Calculated properties

SrCdC2N4 (space group P2/m)
functional: DFT (PBEsol)
atomic volume: 14.8 Å^3/atom

Hf2RhAu3 (space group P4mm), -1% uniaxial strain along [110]
functional: SevenNet-0 (machine-learned potential)
atomic volume: 18.1 Å^3/atom